First-principles data

| compound | space group | functional | remark | highest phonon wavenumber at q = 0 (without LO–TO splitting) [cm-1] |
|---|---|---|---|---|
| Zr2PtNiGe2 | R3m | GGA-PBEsol | without LO-TO splitting | 246 |